{"compound": "MnLiCl₃", "space_group": "R3̄, no. 148", "method": "r2SCAN+rVV10", "atomic volume [Å³ per atom]": 20}
{"compound": "HfS₂Cl₂", "system": "Cl-site Te in a sheet, 1/12 substitution", "method": "HSE03", "remark": "doubtful", "VBM depth below vacuum [eV]": 6.5}
{"compound": "ordered Cd₀.₂Zn₀.₈S₀.₈Se₀.₂", "space_group": "I4̄m2, no. 119", "system": "(100) facet, 3.9 Å thin film", "method": "HSE", "remark": "doubtful: the cell may not be fully relaxed", "extent of the slab's atomic coordinates along the surface normal [angstrom]": 3.304}
{"compound": "YGaI4", "space_group": "C2/m", "system": "sheet, 2 layers", "method": "HSE", "remark": "doubtful: the result may have an error that comes from the set-up or the analysis", "effective mass of electrons [m_e]": 0.64}
{"compound": "InAu2Sb", "space_group": "R-3m", "system": "(11-20) surface, 10.4 Å film", "method": "vdW-DF3-opt2", "remark": "doubtful: it includes the strain energy of another functional's geometry", "E_surf [J/m2]": 0.8}
{"compound": "Cd₅MgSe₄Te₂", "space_group": "P3m1, no. 156", "system": "Se-site Cl (site 3 of 4), 1/12 substitution", "method": "HSE", "remark": "doubtful: it includes the strain energy of another functional's geometry", "substitution energy [eV]": 0.9}
{"compound": "IrRu₅Nb₄", "space_group": "P1̄, no. 2", "system": "(001) facet, 12.2 Å thin film", "method": "r2SCAN-L", "remark": "doubtful: it includes the strain energy of another functional's geometry", "E_surf [J/m2]": 2.6}
{"compound": "Pt₂MnSe₆", "system": "neutral Pt vacancy in a sheet, 27-atom cell, μi = μi(pure element)", "method": "PET-OMat-S (machine-learned potential)", "E_form [eV]": 2.8}
{"compound": "zinc metagermanate ilmenite", "system": "(101̄1) facet, 4.1 Å thin film", "method": "GGA-PBEsol", "E_surf [J/m2]": 0.8}
{"compound": "In₂MgAs₂", "space_group": "P6₃/mmc, no. 194", "system": "(0001) facet, 8.6 Å thin film", "method": "DFT-LDA", "E_vac − EF [eV]": 4.0}
{"compound": "SiAsS", "space_group": "P-1", "system": "sheet, 2 layers", "method": "revTPSS", "effective mass of electrons [m_e]": 0.33}
{"compound": "SnCuRhTi", "space_group": "F4̄3m, no. 216", "system": "(110) facet, 4.4 Å thin film", "method": "GGA-PBEsol", "E_surf [J/m2]": 1.6}
{"compound": "SnRuCe", "space_group": "C2/m, no. 12", "system": "(010) facet, 9.5 Å thin film", "method": "r²SCAN", "N(E) within ~0.2 eV of EF [states/eV per atom]": 0.973}
{"compound": "SnZrTi₂Pb₄O₁₂", "space_group": "Fmm2, no. 42", "method": "GGA-PBEsol", "remark": "doubtful: two programs disagree under PBEsol", "effective mass of electrons [m_e]": 0.32}
{"compound": "Zn₂Au₂Mg₃", "space_group": "Cmmm, no. 65", "system": "(110) facet, 11.9 Å thin film", "method": "DFT-LDA", "E_vac − EF [eV]": 4.6}
{"compound": "ZnInLaTe₃", "space_group": "P2₁/m, no. 11", "method": "HSE", "cell length a [angstrom]": 9.754, "cell length b [angstrom]": 4.479, "lattice constant c [angstrom]": 10.21, "theoretical density [g/cm3]": 5.383, "⟨dNN⟩ [angstrom]": 2.970, "conventional-cell β [°]": 104.0}
{"compound": "La4Si2Sb", "space_group": "I-42d", "system": "Cu substituting for Si, 1 in 8", "method": "TM", "N(E) within ~0.4 eV of EF [states/eV per atom]": 0.769}
{"compound": "LiCu3TiTe4", "space_group": "P-43m", "system": "Mn substituting for Li, 1 in 4", "method": "PBEsol+SOC", "net magnetic moment of the simulation cell (spin only) [μ_B]": 4, "maximum local spin moment [μ_B]": 3.746, "magnitude of the largest atomic orbital magnetic moment [μ_B]": 0.080}
{"compound": "NaInP", "space_group": "C2/m", "system": "neutral P interstitial, 36-atom cell, from the pure elements", "method": "HSE", "remark": "doubtful: it includes the strain energy of another functional's geometry", "E_form [eV]": 1.2}
{"compound": "NbCoSr₂O₆", "space_group": "Fm3̄m, no. 225", "method": "WC", "computed largest energy gap near the Fermi level [eV]": 0.681, "computed energy of the lowest unoccupied state relative to the highest occupied state [eV]": 0.681}
{"compound": "P2S5", "space_group": "C2/c", "method": "HSE06+D3", "cell length a [angstrom]": 12.49, "cell length b [angstrom]": 6.540, "lattice constant c [angstrom]": 9.716}
{"compound": "AuPt₂Sr₆", "space_group": "P3̄1m, no. 162", "system": "(112̄0) facet, 3.7 Å thin film", "method": "r2SCAN+SOC", "remark": "doubtful: it includes the strain energy of another functional's geometry", "E_surf [J/m2]": 0.7}
{"compound": "VNbO₅", "space_group": "Pnma, no. 62", "system": "vanadium-site Zr, 1/4 substitution", "method": "HSE", "computed largest energy gap near the Fermi level [eV]": 2.423, "computed energy of the lowest unoccupied state relative to the highest occupied state [eV]": 0.000}
{"compound": "beta-magnesium molybdate", "space_group": "C2/m, no. 12", "system": "Mo-site Pb (site 1 of 2), 1/4 substitution", "method": "DFT-LDA", "net magnetic moment of the simulation cell (spin only) [μ_B]": 2, "maximum local spin moment [μ_B]": 0.461}